DFT results

Cs₂IBr₃F₂ [I4mm, #107]
functional: DFT (LDA)
mean electron effective mass: 0.40 m_e

Sc₃ZnN [R3̄c, #167], (101̄0) slab, 7.1-Å-thick slab
functional: DFT-PBEsol
surface energy: 1.88 J/m2

Ti5WZn2 [I4/mmm], (100) surface, 9.0 Å film
functional: HISS
remark: doubtful: it includes the strain energy of another functional's geometry
surface energy: 2.31 J/m2

Lu₃AlO₆ [R3̄, #148], neutral Luᵢ center, 40-site supercell, all Δμ = 0 relative to the elemental phases
functional: MACE-MPA-0 (machine-learned potential)
formation energy: 3.15 eV

ZnN6 [P1]
functional: DFT-HSE06
computed widest gap near the Fermi level: 4.979 eV
computed gap between filled and empty levels: 4.979 eV

Hf3ZrO [P1]
functional: DFT-HSE06
density of states within about 0.4 eV of the Fermi level: 0.421 states/eV per atom

chalcopyrite copper gallium ditelluride, Ge_Te center, substitution level 1/16
functional: BEEF-vdW
remark: doubtful: it includes the strain energy of another functional's geometry
substitution energy: 1.40 eV

ordered LaGa₀.₅Al₂.₅ [Amm2, #38], (010) slab, 6.6-Å-thick slab
functional: HSEsol+SOC
remark: doubtful: it includes the strain energy of another functional's geometry
surface energy: 1.33 J/m2

Ta₆Ni₇ [R3̄m, #166]
functional: DFT-PBEsol
volume: 13.4 Å³/atom

Ba₃Au [Cmcm, #63], (110) slab, 4.2-Å-thick slab
functional: DFT-r2SCAN
surface energy: 0.41 J/m2

RbUAuTe₃ [Cmcm, #63], (110) slab, 4.2-Å-thick slab
functional: HISS
net magnetic moment: 0.33 μB/atom

Sr2Au3Al4Sb [P-4m2], In substituting for Au (4-fold site), 1 in 12
functional: DFT (LDA)
remark: doubtful: it includes the strain energy of another functional's geometry
substitution energy: 0.55 eV

Sr2NbO4 [I4/mmm]
functional: DFT-r2SCAN
density of states within about 0.2 eV of the Fermi level: 0.411 states/eV per atom

MnWN2 [P63/mmc], neutral Mn vacancy, 32-atom cell, from the pure elements
functional: DFT-r2SCAN
remark: doubtful
formation energy: 0.12 eV

ZrTi₂Pt₉ [P4/mmm, #123]
functional: optB88-vdW
remark: doubtful: the average over energy may be far from the value at the Fermi level itself, and can even change the other way
density of states within about 0.4 eV of the Fermi level: 0.597 states/eV per atom

ZrNiSi [I4/mmm, #139], (100) slab, 11.1-Å-thick slab
functional: DFT-r2SCAN
work function: 3.98 eV

V2Pt9Ag [P4/mmm], Au substituting for Pt (site 1 of 4), 1 in 18
functional: v2-sregTM
remark: doubtful
net spin moment of the cell: 2.879 μB

Au3In3BiSb2 [P3m1], Pt substituting for Au (next to 4 In and 4 Sb), 1 in 12
functional: optB88-vdW
remark: doubtful: it includes the strain energy of another functional's geometry
substitution energy: -0.69 eV

Fe₂PtNi [R3̄m, #166]
functional: DFT-HSE06
density of states within about 0.2 eV of the Fermi level: 0.472 states/eV per atom
spin polarisation near the Fermi level: -44.99 %
largest spin moment on one atom: 3.303 μB

MgBeSn₂As₄ [I4̄, #82]
functional: PET-MAD-S 1.6 (machine-learned potential)
bulk modulus: 57 GPa

ordered Ga₀.₇₅Al₀.₂₅As₀.₅Sb₀.₅ [Pm, #6], neutral Sbᵢ center, 32-site supercell, all Δμ = 0 relative to the elemental phases
functional: MACE-MPA-0+D3(BJ) (machine-learned potential)
formation energy: 2.60 eV

Sr3CoC3N3 [P63/m], (0001) surface, 8.0 Å film
functional: r2SCAN+rVV10
ionization energy: 2.15 eV

CaAu₂AgAl₂ [P3̄m1, #164], (101̄0) slab, 7.7-Å-thick slab
functional: TM
density of states within about 0.2 eV of the Fermi level: 0.364 states/eV per atom

Ba₂ZnO₃ [C2/c, #15], Ge_O center (site 1 of 4), substitution level 1/12
functional: r2SCAN+D3(BJ)-ATM
substitution energy: 6.28 eV